Simulation summary

compound & method & remark & unrelaxed W$_{sep}$ [J m-2] & interlayer distance [Å] & work function Φ of the contact [eV] & sheet-induced vacuum level shift [eV] \\
\hline
monolayer ZrS$_3$/Pt (110) interface & r²SCAN+rVV10 & the sheet didn't stay whole & 2.33 & 1.98 & 5.37 & -0.365 \\
monolayer BiOBr/IrO$_2$ (110) interface & r²SCAN+rVV10 & the sheet didn't stay whole & 0.707 & 1.89 & 5.98 & -1.17 \\
monolayer arsenene/NbSe$_2$ interface & r²SCAN+rVV10 & - & 0.306 & 3.22 & 5.80 & -0.582 \\
monolayer SnO/Pt (111) interface & r²SCAN+rVV10 & the sheet didn't stay whole & 2.48 & 2.21 & 5.87 & -1.86 \\
monolayer WS$_2$/In (101) interface & r²SCAN+rVV10 & - & 0.402 & 3.26 & 3.92 & 0.238 \\
monolayer MoSi2N4 on Pt(111) & r²SCAN+rVV10 & - & 0.552 & 3.11 & 5.82 & -0.921 \\
monolayer SnO/Ni (111) interface & r²SCAN+rVV10 & - & 1.79 & 2.21 & 5.02 & -1.13 \\
monolayer Sb$_2$Te$_3$/Bi (0001) interface & r²SCAN+rVV10 & - & 0.316 & 3.21 & 3.97 & 0.247 \\
monolayer GeS/NbS$_2$ interface & r²SCAN+rVV10 & - & 0.374 & 2.99 & 6.26 & -0.877 \\
monolayer MoTe$_2$/Ga (010) interface & r²SCAN+rVV10 & - & 0.623 & 2.72 & 4.85 & -0.686 \\
monolayer WSSe (Se side down)/Ru (10$\bar{1}$1) interface & r²SCAN+rVV10 & - & 1.35 & 2.30 & 5.00 & -0.0561 \\
monolayer arsenene on Au(111) & r²SCAN+rVV10 & - & 0.913 & 2.54 & 5.16 & -0.794 \\
monolayer GaTe/TiS$_2$ interface & r²SCAN+rVV10 & - & 0.248 & 3.46 & 5.93 & -0.669 \\
monolayer GaS/VS$_2$ interface & r²SCAN+rVV10 & - & 0.253 & 3.36 & 5.68 & -0.221 \\
monolayer MoSi$_2$N$_4$/Nb$_2$CS$_2$ interface & r²SCAN+rVV10 & - & 0.330 & 3.26 & 5.77 & -0.365 \\
monolayer Sb$_2$Te$_3$/RuAl (110) interface & r²SCAN+rVV10 & the sheet didn't stay whole & 1.81 & 2.40 & 4.83 & -0.320 \\
monolayer BiOCl/TaS$_2$ interface & r²SCAN+rVV10 & - & 0.230 & 3.23 & 6.08 & -0.0535 \\
monolayer MoTe$_2$/Rh (111) interface & r²SCAN+rVV10 & - & 1.69 & 2.40 & 5.24 & -0.830 \\
monolayer Sb2Te3 on Mo(111) & r²SCAN+rVV10 & the sheet didn't stay whole & 2.41 & 1.77 & 3.99 & 0.164 \\
monolayer SnS$_2$/RuO$_2$ (110) interface & r²SCAN+rVV10 & - & 0.335 & 2.40 & 5.51 & 0.0691 \\
monolayer MoSi2N4 on Ti(11-20) & r²SCAN+rVV10 & - & 0.731 & 2.43 & 3.33 & 0.0745 \\
monolayer GeSe/ZrSiSe interface & r²SCAN+rVV10 & - & 0.341 & 3.25 & 4.87 & -0.0366 \\
monolayer WSi2N4 on Ti3C2Cl2 & r²SCAN+rVV10 & - & 0.292 & 3.26 & 4.75 & -0.0184 \\
monolayer WSe2 on W(111) & r²SCAN+rVV10 & - & 1.25 & 2.24 & 4.21 & -0.0526 \\